Computed values

With DFT (r2SCAN), we obtain for a substitutional niobium impurity at the hafnium site in K2HfTeO6 (space group Fm-3m, #225) (sublattice concentration 1/4) a computed maximum bandgap in the neighbourhood of the Fermi energy of 2.208 eV and a computed electronic gap between occupied and empty levels of 0.000 eV. With DFT (r2SCAN), we obtain for the (111) surface plane of Mg3Ga (space group Pm-3m, #221) (slab thickness = 12.5 Å) a WF of 3.81 eV. Calculations on Pb7GaSn (space group P312, #149) with DFT (r2SCAN) yield an electronic density of states near the Fermi level (within about 0.4 eV) of 0.426 states/eV per atom. Calculations on the (10-10) surface plane of beta-Na2ThF6 (slab thickness = 5.2 Å) with HISS yield a computed bandgap energy of 9.08 eV. Calculations on W4Pt5Cu (space group P4/mmm, #123) with optPBE-vdW (remark: doubtful: it includes the strain energy of another functional's geometry) yield a formation energy from the elements of -0.18 eV atom⁻¹. With DFT (LDA), we obtain for the (100) surface plane of Ag4Zn5 (space group I4/mmm, #139) (slab thickness = 16.5 Å) a computed bandgap energy of 0.00 eV. Calculations on the (100) surface plane of SrLaSi4 (space group I-4m2, #119) (slab thickness = 4.4 Å) with HISS+SOC yield a computed bandgap energy of 0.00 eV. With TM, we obtain for a neutral missing aluminum atom (8-fold site) in RuNi4Al5 (space group P4/m, #83) (relative to the pure elements, supercell of 30 atoms) (remark: doubtful: it includes the strain energy of another functional's geometry) a formation energy of 2.98 eV. Calculations on CuAg2TaSSe3 (space group Cm, #8) with DFT (PBEsol) yield a computed bandgap energy of 1.51 eV. With DFT (r2SCAN), we obtain for LaTi14Se12 (space group Cm, #8) an electronic density of states near the Fermi level (within about 0.4 eV) of 0.757 states/eV per atom. With MACE-MPA-0 (machine-learned potential), we obtain for P substituting for N in Co3N (space group P6322) (1 in 6) an energy of substitution of -0.27 eV. Calculations on a substitutional vanadium impurity at the silicon site in monoclinic Cu2SiS3 (sublattice concentration 1/6) with SOGGA yield a total magnetization of the cell of 0.997 μ_B and a maximum atom-resolved spin moment of 1.139 μ_B. When bulk CaTa2O6 (phase not stated) is measured, the band gap is 4.0 eV. Calculations on the (010) surface plane of calcium metatantalate (space group C2/m, #12) (slab thickness = 7.6 Å) with r2SCAN+D3(BJ)-ATM yield a computed bandgap energy of 4.29 eV. Calculations on a neutral Si vacancy (site 3 of 5) in SnSi5 (space group Cmc21) (36-atom cell, Sn-rich) with r2SCAN+SOC (remark: doubtful: it includes the strain energy of another functional's geometry) yield a formation energy of 3.44 eV. With DFT (r2SCAN), we obtain for the (100) surface of Ba3Al2GeSi (space group Imm2) (10.7 Å film) a computed bandgap energy of 0.00 eV. Calculations on In substituting for Mg in MgPtAgGa (space group F-43m) (1 in 8) with DFT (PBEsol) yield an electronic density of states near the Fermi level (within about 0.4 eV) of 0.321 states/eV per atom. With PBEsol+DMFT, we obtain for a neutral missing rhodium atom in RhPO5 (space group C2/c, #15) (28-atom supercell) a long-time d-shell moment in the paramagnet (maximum over sites) of 0.120 μ_B and a largest instantaneous d-shell magnetic moment of 1.398 μ_B. Calculations on TiIr2RhAl4 (space group R-3m, #166) with DFT (PBEsol) (remark: not the ground state) yield a magnetic moment per atom of 0.17 μ_B/atom. With DFT (LDA), we obtain for a film, in (110) orientation, of Rb3Bi (thickness ≈ 10 Å, K substituted for the outermost Rb) (remark: doubtful) a WF of 2.97 eV. Calculations on La2CuAl6Si4 (space group R-3m, #166) with PET-OMAD-S (machine-learned potential) yield an average volume per atom of 19.8 Å^3/atom. With DFT (PBEsol), we obtain for Ti12InSn3 (space group Pmmm, #47) an electronic density of states near the Fermi level (within about 0.4 eV) of 1.480 states/eV per atom. With rVV10, we obtain for Ti2N2Se (space group C2/m, #12) an electronic density of states near the Fermi level (within about 0.4 eV) of 0.172 states/eV per atom. With DFT (PBEsol), we obtain for La2RhSe (space group R-3m, #166) an electronic density of states near the Fermi level (within about 0.2 eV) of 0.573 states/eV per atom, an average Fermi velocity of 4.351 10⁵ m/s, a shear modulus (VRH average) of 30.18 GPa, a VRH Young's modulus of 79.61 GPa, an elastic constant C11 of 112.5 GPa and an elastic constant C12 of 46.70 GPa. With hybrid DFT (HSE06), we obtain for rhombohedral BaBiO3 (space group R-3) a computed maximum bandgap in the neighbourhood of the Fermi energy of 1.007 eV and a computed electronic gap between occupied and empty levels of 1.007 eV.